First-principles data

When an In atom (bonded to 5 O at 2.14 to 2.33 Å and 1 In at 2.88 Å; 3.9 Å from the defect's centre; 1.3 Å into the bixbyite In2O3 from the interface) at an O vacancy with 2 N in place of 2 O beside it (charge +4; 0.9 Å into the amorphous Al2O3 from the interface) in a stack of non-crystalline Al2O3 on (001)-oriented In2O3 in the bixbyite structure is calculated with hybrid DFT (HSE06) (remark: one small model of the interface; includes a wider rearrangement of the stack; atoms move off their sites), the intrinsic-atomic-orbital (IAO) charge of In (ground state) is 1.03 e.

We ran hybrid DFT (HSE06) on an added In atom (bonded to 5 O at 2.02 to 2.32 Å; 2.1 Å into the amorphous Al2O3 from the interface) at In on Al's site (charge 0; 2.1 Å into the amorphous Al2O3 from the interface) in a stack of amorphous Al2O3/amorphous InGaZn4O7 heterostructure (remark: one small model of the interface) and found that its intrinsic-atomic-orbital (IAO) charge of In (ground state) is 1.25 e.

We ran hybrid DFT (HSE06) on an In atom (bonded to 5 O at 2.05 to 2.32 Å and 1 H at 2.13 Å; bonded to the added H; 3.3 Å into the amorphous In3GaZn2O8 from the interface) at an O vacancy with added 2 H (charge +2; 1.3 Å into the amorphous In3GaZn2O8 from the interface) in a stack of amorphous HfO2/amorphous In3GaZn2O8 heterostructure (remark: one small model of the interface) and found that its intrinsic-atomic-orbital (IAO) charge of In (ground state) is 1.16 e.

We ran hybrid DFT (HSE06) on an In atom (bonded to 5 O at 2.03 to 2.20 Å; 4.3 Å from the defect's centre; 1.4 Å into the amorphous InGaZnO4 from the interface) at an O vacancy with added H (charge +3; 0.3 Å into the amorphous InGaZnO4 from the interface) in a stack of model 2 of the amorphous SiO2/amorphous InGaZnO4 heterostructure (remark: one small model of the interface; includes a wider rearrangement of the stack; atoms move off their sites; the passivant doesn't stay bonded at the defect) and found that its intrinsic-atomic-orbital (IAO) charge of In (ground state) is 1.30 e.